GeSe (Pnma): theory against experiment

Density: calculated: PBEsol 5.809 g/cm³ | experiment: 5.6 g/cm³ (orthorhombic, 298 K)